Calculated properties

Crystal, Symmetry, Method, Remark, Result
rhombohedral CeBr2F, R3m, r2SCAN+rVV10, -, electron effective mass in the ab plane 33 m₀
tetragonal ScCrAl5, P4/mmm, r²SCAN, -, unscreened free-carrier plasma energy ħω_p 3.47 eV; minimum Drude plasma frequency over polarization directions 1.95 eV; lowest plasmon frequency 15.76 eV; plasmonic quality factor −ε1/ε2 at 633 nm 0.20; opaque-surface solar absorptance α_sol 41 %; T_lum (film thickness 10 nm) 21 %
monoclinic Ca2PtGe, P21/m, r²SCAN, -, partial DOS of Ca 3d states at EF per eV and Ca atom 0.17; partial DOS of Pt 5d states at EF per eV and Pt atom 0.18; partial DOS of Ge 4s states at EF per eV and Ge atom 0.008; partial DOS of Ge 4p states at EF per eV and Ge atom 0.47
tetragonal Ni15Cu4Ge, P4/mmm, r²SCAN, -, germanium electric field gradient (Vzz) -0.45 ×10²¹ V/m²; (Vxx − Vyy)/Vzz at the Ge site 0.00; Ge quadrupolar coupling magnitude 2.14 MHz; highest-frequency Ge NQR line 0.357 MHz
LiVSeS, P63mc, r²SCAN, -, splitting between the top valence band and the next same-spin band 0.00 eV
monoclinic Ba8SrGa2, C2/m, r²SCAN, "metallic, and in good metals electrons carry most of the heat", "B/G 1.72; compressional wave velocity 2.27 km/s; transverse sound velocity 1.30 km/s; vm 1.44 km/s; characteristic Debye temperature Θ 116 K; κph,min 0.20 W m-1 K-1"
Li5CrCl8, Cmmm, r2SCAN+U, -, ⟨V_Bader⟩(Li) 3.6 Å^3; ⟨V_Bader⟩(Cr) 9.1 Å^3; ⟨V_Bader⟩(Cl) 29.7 Å^3
tetragonal CaRhPtGa2, I-4m2, r²SCAN, -, nearest-neighbour Pt–Ga distance 2.47 angstrom; nearest-neighbour Rh–Ga distance 2.47 angstrom; nearest-neighbour Ca–Ga distance 3.23 angstrom
La6Rh2IrPt, R3, r²SCAN, -, reflectance at a wavelength of 450 nm 46 %; reflectance at a wavelength of 550 nm 44 %; reflectance at a wavelength of 633 nm 46 %; reflectance at a wavelength of 650 nm 47 %
monoclinic SrSb2F10, Cc, r2SCAN+rVV10, -, number of electrons in occupied 5s states per Sb atom 1.1; centre of gravity of the occupied Sb 5s states with respect to the top of the valence band -5.96 eV; number of electrons in occupied 5p states per Sb atom 1.0; centre of gravity of the occupied Sb 5p states with respect to the top of the valence band -4.61 eV; number of electrons in occupied 2p states per F atom 5.6; centre of gravity of the occupied F 2p states with respect to the top of the valence band -3.49 eV
tetragonal CaRhGaGe2, I-4m2, r²SCAN, -, absorption cross section per unit volume of a small sphere in water from 400 to 700 nm 15 μm²/μm³; absorption cross section per unit volume of a small sphere in water from 700 to 1350 nm 5.7 μm²/μm³
monoclinic Pd3Ag7, C2/m, r²SCAN, -, shear modulus G 37.5 GPa; Young modulus 102 GPa; Poisson's ratio ν 0.36; D_calc 10.8 g/cc; modulus of hydrostatic compression 125 GPa; universal anisotropy index A^U 1.4
tetragonal Zr4ZnGa, I422, r²SCAN, -, (ρλ)_max (worst transport axis) 30.7 ×10⁻¹⁶ Ω m²
rhombohedral CsNa2PuF6, R3, r2SCAN shifted to the HSE06 gap, -, no(589 nm) 1.48; refractive index nc at 589 nm 1.47
ScAlSn, Cmcm, r²SCAN, -, absorption cross section per unit volume of a small sphere in water from 400 to 700 nm 14 μm²/μm³; absorption cross section per unit volume of a small sphere in water from 700 to 1350 nm 4.7 μm²/μm³
orthorhombic GeV4Se8, Imm2, r²SCAN, -, germanium electric field gradient (Vzz) -0.38 ×10²¹ V/m²; (Vxx − Vyy)/Vzz at the Ge site 0.69; Ge quadrupolar coupling magnitude 1.82 MHz; highest-frequency Ge NQR line 0.292 MHz
hexagonal CsTlY2Se4, P-6m2, r2SCAN+SOC, -, spin splitting ΔEVB 0.00 meV; conduction band spin-splitting energy 8 meV; spin-splitting parameter α of the conduction band 0.07 eV Å
tetragonal CaCu8Zn4, I4/mmm, r²SCAN, -, interband ε2 at 0.5 eV 107; interband ε2 at 0.75 eV 63; interband ε2 at 1 eV 43; interband ε2 at 1.25 eV 29; interband ε2 at 1.5 eV 22; interband ε2 at 2 eV 11
tetragonal Ta2RuPt, I4/mmm, r²SCAN, -, ⟨V_Bader⟩(Ta) 13.5 Å^3; ⟨V_Bader⟩(Ru) 17.2 Å^3; ⟨V_Bader⟩(Pt) 19.5 Å^3
LaPtAuSi2, P4/nmm, r²SCAN, -, reflectance at a wavelength of 450 nm 45 %; reflectance at a wavelength of 550 nm 45 %; reflectance at a wavelength of 633 nm 45 %; reflectance at a wavelength of 650 nm 44 %
Sc4GeTe4, C2/m, HSE06, -, computed electronic band gap Eg with SOC included 0.00 eV
Pd15Sn4Te, P4/mmm, r²SCAN, -, reflectance at a wavelength of 450 nm 63 %; reflectance at a wavelength of 550 nm 67 %; reflectance at a wavelength of 633 nm 66 %; reflectance at a wavelength of 650 nm 66 %
cubic CsYbBr3, Pm-3m, r2SCAN+rVV10, -, number of electrons in occupied 5p states per Cs atom 6.0; centre of gravity of the occupied Cs 5p states with respect to the top of the valence band -10.76 eV; number of electrons in occupied 5d states per Yb atom 1.1; centre of gravity of the occupied Yb 5d states with respect to the top of the valence band -5.65 eV; number of electrons in occupied 4f states per Yb atom 14; centre of gravity of the occupied Yb 4f states with respect to the top of the valence band -0.09 eV
trigonal Y3Zn2Al, P-3m1, r²SCAN, -, CIELAB lightness L* 78; colour parameter a* -1; CIE b* 1; chroma C* 1
hexagonal HfTaPd6, P63/mmc, r²SCAN, -, absorptive part ε2 of the interband dielectric function averaged from 800 to 2500 nm 19
monoclinic Zn3Ga, P21/m, r²SCAN, -, Fermi-level density of states 0.24 per eV per atom
Y6C2NTe3, C2/m, r²SCAN, -, DOS at EF with SOC 0.26 per eV per atom
Rh2NbIn, P4/mmm, r²SCAN, -, interband ε2 at 3 eV 14; interband ε2 at 5 eV 11
triclinic MnAlO3, P-1, HSE06, -, computed direct gap Eg^dir 3.49 eV
rhombohedral Cs2Rb2BeSb2, R-3m, r2SCAN+SOC, -, r2SCAN+SOC band gap 1.58 eV
orthorhombic Ti2Co, Cmcm, r²SCAN, -, ⟨V_Bader⟩(Ti) 12.4 Å^3; ⟨V_Bader⟩(Co) 18.7 Å^3
monoclinic Y4RhBi, P21/m, r²SCAN, -, average partial charge on yttrium by Bader partitioning 1.21 e; average partial charge on rhodium by Bader partitioning -2.90 e; average partial charge on bismuth by Bader partitioning -1.96 e